{"compound": "anatase titania", "system": "N_O, charge -1, atom: Ti with 1 N at 1.92 Å and 5 O at 1.94 to 2.12 Å, 1.9 Å from the defect", "method": "r²SCAN ΔSCF", "remark": "such values missed their lab check, which had only other elements", "change in titanium 2p binding energy from its perfect-crystal value [eV]": -0.70, "Ti 2p initial-state CLS vs. defect-free bulk [eV]": -0.61, "final-state term of the Ti 2p CLS (referenced to the defect-free bulk) [eV]": -0.09}
{"compound": "TiN(001)–amorphous HfO2–TiN(001) junction with O added at an areal density of 5.2 nm⁻²", "system": "Ti atom (bonded to 1 H at 1.78 Å and 6 N at 2.05 to 2.18 Å; bonded to the added H; 2.2 Å into the electrode from the electrode's outer plane) at interstitial H (3.2 Å into the electrode from the electrode's outer plane) in a stack", "method": "PBEsol ΔSCF on r²SCAN geometries", "remark": "atoms' shifts narrowly missed their lab check; one small model of the interface; the stack has a lower, rebuilt form", "change in the same atom's Ti 2p binding energy on introducing the defect [eV]": -0.06, "initial-state contribution to the Ti 2p core-level shift relative to the same atom without the defect [eV]": -0.04, "final-state contribution to the Ti 2p core-level shift relative to the same atom without the defect [eV]": -0.02}
{"compound": "orthorhombic Hf0.5Zr0.5O2 thin film between (111)-oriented TiN electrodes, with 5.6 additional oxygen atoms per square nanometer", "system": "Ti atom (bonded to 3 N at 1.99 to 2.09 Å, 2 O at 2.15 Å and 1 F at 2.42 Å; bonded to the added F; in the electrode's outer plane that the polarization points away from) at F on O's site (1.3 Å outside the electrode's outer plane that the polarization points away from) in a stack", "method": "LAK ΔSCF on r²SCAN geometries", "remark": "atoms' shifts narrowly missed their lab check; one small model of the interface; the oxide has a head-to-head domain wall", "change in the same atom's Ti 2p binding energy on introducing the defect [eV]": -0.23}
{"compound": "β-silicon nitride", "system": "Ti_Si-H_i associate, charge -1, atom: Ti with 1 H at 1.73 Å and 4 N at 1.91 to 1.99 Å, part of the defect", "method": "r²SCAN ΔSCF", "remark": "such values missed their lab check, which had only other elements", "ΔE_B(Ti 2p) relative to Ti_Si (q = 0) [eV]": -1.07, "Ti 2p BE shift due to initial-state effects, relative to the Ti-on-Si defect at q = 0 [eV]": -0.96, "final-state relaxation contribution to the Ti 2p BE shift (reference: Ti on the Si sublattice at charge 0) [eV]": -0.11}